First-principles data

When calcite-type AlBO3 in R-3c, no. 167 is calculated with r²SCANh, the formation energy from the elements is -2.98 eV atom⁻¹.
When RbCuPdSe5 in P21/m, no. 11 is calculated with r2SCAN meta-GGA, the D_calc is 5.21 g cm⁻³, the ΔE vs. competing phases is -15 meV atom⁻¹ and the E_coh is 3.18 eV atom⁻¹.
When a (10-1)-oriented Li7VAs4 surface in C2/c, no. 15 is calculated with r²SCAN+rVV10, the surface formation energy is 0.73 J/m².
When InAlP2 in Pmn21, no. 31 is calculated with HSE06 hybrid DFT, the valence band complexity factor Nv*K* from HSE06 is 1.8, the HSE06 hole effective mass along the lightest direction is 0.20 m₀, the maximum effective mass of holes over all directions with the HSE06 hybrid functional is 1.58 m₀, the HSE06 minimum direct VB1–VB2 splitting near the VBM is 0.21 eV, the assured hole Fermi surface complexity factor (HSE06) is 1.8 and the assured valence-band density of states effective mass at the HSE06 level is 0.67 m₀.
When a Rb atom occupying a Sr lattice site (RbSr) in SrO2 in Immm, no. 71 is calculated with r²SCAN, against HSE06's band edges, the min(ET − EV, EC − ET) for the deepest defect level is 1.62 eV and the dopant acceptor level above the VBM is 1.62 eV.
When Ge4SeS3 in P-1, no. 2 is calculated with r²SCAN+rVV10, the formation energy from the elements is -0.26 eV atom⁻¹.
We ran r2SCAN meta-GGA on KAg3Zn2Cl8 in Pmn21, no. 31 and found that its formation energy from the elements is -1.19 eV atom⁻¹.
We ran r²SCAN+rVV10 on TaCu3Po4 in P-43m, no. 215 and found that its theoretical band gap is 0.97 eV.
We ran r2SCAN meta-GGA on a (001)-oriented Ra2InPaO6 surface in P4/mmm, no. 123 (remark: may be polar) and found that its surface formation energy is 1.09 J/m².
We ran HSE06 hybrid DFT on Ca2BiNbO6 in R3 and found that its theoretical band gap is 4.06 eV.
We ran r2SCAN meta-GGA on NiAlSi in P3m1, no. 156 and found that its net magnetization is 0.00 μB/atom.
Experimentally, WS2 (R3m) has a smallest direct gap of 2.06 eV (3R, 77 K, A exciton transition energy, exciton binding not added). We ran HSE06 hybrid DFT on 3R-WS2 and found that its theoretical direct gap Eg^dir is 2.36 eV.
We ran r2SCAN meta-GGA on a (001)-oriented Na2MgSiSe4 surface in C2, no. 5 and found that its surface formation energy is 0.43 J/m².
When NiHfW3O12 in R-3, no. 148 is calculated with r²SCANh, the volume is 18.4 Å3/atom.
When RbYU2O8 in R-3m is calculated with r2SCAN meta-GGA, the weighted surface energy γ̄ (Wulff shape) is 0.57 J/m², the percentage of total facet area from the dominant form in the equilibrium morphology is 74 %, the Wulff shape flatness is 1, the elongation of the equilibrium morphology is 1, the Wulff crystal sphericity is 0.85 and the nanoparticle formation energy (size 5 nm) is -3.267 eV atom⁻¹.
We ran r2SCAN meta-GGA on a (110)-oriented NaIr2Si2 surface in P4/mbm, no. 127 and found that its CO adsorption energy (r2SCAN) is -2.30 eV.
We ran r²SCAN+rVV10 on Cd2Be5Te7 in I-4m2 and found that its net magnetization is 0.00 μB/atom.
When Mo7N13 in P-3m1, no. 164 is calculated with r²SCAN+rVV10, the D_calc is 7.49 g cm⁻³, the ΔE vs. competing phases is 39 meV atom⁻¹, the E_coh is 5.70 eV atom⁻¹ and the total density of states (TDOS) at EF is 0.07 per eV per atom.
We ran r2SCAN meta-GGA on Ta2IrAl3 in R-3m, no. 166 and found that its net magnetization is 0.00 μB/atom.
When TlBi15O8F32 in P1, no. 1 is calculated with r²SCAN+rVV10, the net magnetization is 0.00 μB/atom.
When the (110) surface of Ga7RhO12 in P-1 is calculated with r2SCAN meta-GGA, the surface formation energy is 0.79 J/m².
When LaCuSb2 in P4/nmm, no. 129 is calculated with r2SCAN meta-GGA, the G-modulus is 15 GPa and the modulus of elasticity in tension is 41 GPa.
We ran r²SCAN+U on CsNaMnAs2O6 in P21 and found that its bulk modulus B is 37 GPa.
When BiAs3O6 in P-3 is calculated with r²SCAN+rVV10, the bulk modulus B is 18 GPa.
When BaAg2Au3 in P6/mmm, no. 191 is calculated with DFT-LDA, the volume is 20.6 Å3/atom.
We ran r²SCAN+rVV10 on a (110)-oriented BaSr4Te5 surface in I4/mmm, no. 139 and found that its surface formation energy is 0.40 J/m².
When a neutral O vacancy defect (VO) in AlAsO4 in P-421m, no. 113 is calculated with r2SCAN meta-GGA, the change in total cell magnetization due to one vacancy is 0.00 Bohr magnetons.
When the (001) surface of AuHf30SbC15TeBr28 in Cm is calculated with PET-MAD, on structures that it relaxed and DFT didn't (remark: on the Au side of (001), next to Au), the H2O dissociation barrier starting from the gas-phase molecule, with energies and relaxed structures from a machine-learned interatomic potential is 1.26 eV, the activation energy for H2O* dissociation (ML potential energies and geometries) is 1.92 eV, the transition-state energy ETS for dissociative adsorption of H2O (ML force field for both relaxation and energies) is 1.26 eV and the H2O dissociation final-state energy EFS (adjacent fragments, ML potential energies and geometries) is 0.37 eV.
When Fe2(SO4)3 in R-3 is calculated with r2SCAN meta-GGA, the theoretical band gap is 2.03 eV.
When CsPt3IrTe2S6 in P-3m1, no. 164 is calculated with r²SCAN+rVV10, the weighted surface energy γ̄ (Wulff shape) is 0.42 J/m², the percentage of total facet area from the dominant form in the equilibrium morphology is 61 %, the Wulff shape flatness is 3.44, the elongation of the equilibrium morphology is 1, the Wulff crystal sphericity is 0.72 and the nanoparticle formation energy (size 5 nm) is -0.463 eV atom⁻¹.
We ran r2SCAN meta-GGA on the (10-13) surface of FeMoN2 in P63/mmc and found that its surface formation energy is 2.24 J/m².
When Cs2MgH4 in I4/mmm, no. 139 is calculated with r²SCAN+rVV10, the G-modulus is 13 GPa and the modulus of elasticity in tension is 32 GPa.